Crystal & Space group & Method & Longitudinal (P-wave) modulus fed into AMSET [GPa] \\
\hline
ternary skutterudite Rh$_2$Ge$_3$S$_3$ & - & strained cells' stresses (r2SCAN) & 224 \\
AgCd2AlSe4 & I-42m & strained cells' stresses (r2SCAN+rVV10) & 78 \\
Zn$_2$PI & I$\bar{4}$2d & strained cells' stresses (r2SCAN) & 72 \\
Cd$_2$OS & I$\bar{4}$2d & strained cells' stresses (r2SCAN) & 103 \\